Calculations on NdPt4Ge12 (Im-3, #204) with DFT-r2SCAN yield a formation energy of -0.4 eV atom⁻¹.
With DFT-r2SCAN, we obtain for V6IrPt (Pm-3, #200) a formation energy of -0.5 eV atom⁻¹.
With r2SCAN+rVV10, we obtain for Cs3TlCd2Br8 (P-3m1) a formation energy of -1.4 eV atom⁻¹.
With DFT-r2SCAN, we obtain for ScHf2Ga2 (P4/mbm, #127) a formation energy of -0.5 eV atom⁻¹.
Calculations on YRuIn (P-62m, #189) with DFT-r2SCAN yield a formation energy of -0.4 eV atom⁻¹.
With DFT-r2SCAN, we obtain for Sr2YCu3O7 (Pmmm) a formation energy of -2.1 eV atom⁻¹.
With r2SCAN+rVV10, we obtain for Pm2Br5 (P21/m) a formation energy of -2.1 eV atom⁻¹.
With DFT-r2SCAN, we obtain for Ca4MgIn (C2/m, #12) a formation energy of -0.2 eV atom⁻¹.